{"compound": "orthorhombic Y₂TiO₅", "space_group": "Pnma", "method": "DD-RSH-CAM with spin-orbit coupling", "calculated band gap [eV]": 6.91}
{"compound": "Sr₃B₂N₄", "space_group": "Pm3̄m", "method": "r2SCAN+rVV10", "shear modulus of elasticity [GPa]": 39, "Young's modulus E [GPa]": 100}
{"compound": "Lu₇Y₈RuO₁₆(O₂)₈", "space_group": "Cm", "method": "r2SCAN meta-GGA", "mass density [g/cm^3]": 7.07, "decomposition energy ΔEd (compound minus competing phases) [meV per atom]": 106, "atomization energy per atom [eV/atom]": 6.36}
{"compound": "Bi₂W₃O₁₀(TeO₃)₂", "space_group": "C2/c", "method": "r2SCAN meta-GGA", "shear modulus of elasticity [GPa]": 41, "Young's modulus E [GPa]": 100}
{"compound": "niobium monophosphide (NbP)", "space_group": "I4₁md", "system": "interstitial O atom", "method": "GGA-PBEsol", "E_bind (single O interstitial) [eV]": 1.35, "ΔV_rel(O_i) [Å^3]": 9.2, "ΔM_tot of the cell on adding one O atom [μB]": 0.00}
{"compound": "rock-salt LaP", "space_group": "Fm-3m", "system": "(100) surface", "method": "r2SCAN+rVV10", "γ_surf [J m-2]": 0.81}
{"compound": "SrLuCuS3", "space_group": "Cmcm", "method": "a search for surface states (r2SCAN+rVV10)", "remark": "may differ on a face or cut of like energy", "calculated in-gap extent of unoccupied surface states below the bulk CBM [eV]": 0.00, "calculated energy by which filled surface states extend into the bandgap [eV]": 0.00, "calculated total extent of surface states into the band gap [eV]": 0.00}
{"compound": "Ti₂IrGa₃", "space_group": "P6₃/mmc", "method": "r2SCAN meta-GGA", "max. atomic moment [μB]": 0.78, "magnetisation μ0M [T]": 0.25, "unsigned degree of spin polarisation at EF [%]": 55, "energy gain of the FM state over the most stable alternative spin configuration [meV per magnetic atom]": 18}
{"compound": "FeBe12", "space_group": "I4/mmm", "method": "GGA-PBEsol", "mass density [g/cm^3]": 2.65, "decomposition energy ΔEd (compound minus competing phases) [meV per atom]": 35, "total DOS at the Fermi energy [per eV per atom]": 0.24, "experiment": "density 2.446 g/cm³ (X-ray density)"}
{"compound": "Sc₅As₄Te", "space_group": "Immm", "system": "interstitial N atom", "method": "r2SCAN meta-GGA", "E_bind (single N interstitial) [eV]": -0.54, "ΔV_rel(N_i) [Å^3]": 13.2, "ΔM_tot of the cell on adding one N atom [μB]": 0.00}
{"compound": "Cu8Si", "space_group": "I4/mmm", "method": "r2SCAN+rVV10", "K0 [GPa]": 173}
{"compound": "KNd₂NbO₆", "space_group": "P2₁/c", "method": "r2SCAN+rVV10", "remark": "4f levels left out", "calculated band gap [eV]": 4.16}
{"compound": "Ti5Bi4", "space_group": "I4/m", "method": "r2SCAN meta-GGA", "V/N [Å³ per atom]": 24.0}
{"compound": "WTe3O12", "space_group": "P-1", "method": "r2SCAN+rVV10", "V/N [Å³ per atom]": 11.6}
{"compound": "KCu₂Se₂", "space_group": "I4/mmm", "method": "r2SCAN meta-GGA", "formation energy from the elements [eV/atom]": -0.65}
{"compound": "ZrAs2", "space_group": "Pnma", "system": "(210) surface", "method": "r2SCAN meta-GGA", "γ_surf [J m-2]": 0.98}
{"compound": "Cu₂MgSiS₄", "space_group": "I4̄2m", "method": "HSE06 hybrid DFT", "calculated band gap [eV]": 2.96, "experiment": "Cu2MgSiS4 (orthorhombic, Pmn21): band gap 3.2 eV"}
{"compound": "CdIn2Br4", "space_group": "Pbam", "method": "HSEsol", "net magnetization [μ_B/atom]": 0.00}
{"compound": "Bi₃SbTe₆", "space_group": "R3m", "method": "HSE06 hybrid DFT", "formation energy from the elements [eV/atom]": -0.22}
{"compound": "CsSmGeS₄", "space_group": "P2₁2₁2₁", "method": "r2SCAN meta-GGA", "formation energy from the elements [eV/atom]": -1.50}
{"compound": "Ca₃Pd₂O₇", "space_group": "Cmc2₁", "method": "r2SCAN meta-GGA", "calculated band gap [eV]": 0.72}
{"compound": "Ba8Pt5", "space_group": "R-3m", "method": "r2SCAN meta-GGA", "V/N [Å³ per atom]": 40.9}
{"compound": "C₃As₄", "space_group": "P4̄3m", "system": "non-spin-polarized", "method": "r2SCAN meta-GGA", "V/N [Å³ per atom]": 13.6}
{"compound": "HfTi₄N₄", "space_group": "C2/m", "method": "r2SCAN+rVV10", "shear modulus of elasticity [GPa]": 133, "Young's modulus E [GPa]": 336}
{"compound": "Au₃₁GaS₁₆", "space_group": "R3̄m", "system": "non-spin-polarized", "method": "B3LYP", "formation energy from the elements [eV/atom]": -0.27}
{"compound": "Ag₈Bi₇GaF₃₂", "space_group": "C2/m", "method": "r2SCAN0", "calculated min. direct gap [eV]": 4.94, "mass density [g/cm^3]": 6.94, "decomposition energy ΔEd (compound minus competing phases) [meV per atom]": 39}
{"compound": "silver sesquioxide (Ag₂O₃)", "space_group": "Fdd2", "method": "HSEsol", "formation energy from the elements [eV/atom]": 0.20, "experiment": "formation enthalpy 33.9 kJ/mol (298 K)"}
{"compound": "2H-cadmium diiodide", "space_group": "P3̄m1", "method": "r2SCAN+rVV10", "net magnetization [μ_B/atom]": 0.00}
{"compound": "Cd₄BeSe₅", "space_group": "I4̄", "method": "r2SCAN meta-GGA", "formation energy from the elements [eV/atom]": -0.78}
{"compound": "CrWO₄", "space_group": "C2/m", "method": "r2SCAN meta-GGA", "formation energy from the elements [eV/atom]": -2.35}
{"compound": "V₆SiC₄", "space_group": "Cmcm", "system": "(130) facet", "method": "r2SCAN meta-GGA", "γ_surf [J m-2]": 1.74}
{"compound": "Ru₅Ir₇", "space_group": "Cm", "method": "r2SCAN meta-GGA", "adsorption energy of H₂O calculated with the r²SCAN functional [eV]": -0.69, "adsorption energy of NH₃ calculated with the r²SCAN functional [eV]": -1.23, "adsorption energy of H₂O relative to that of NH₃ at the r²SCAN level [eV]": 0.541}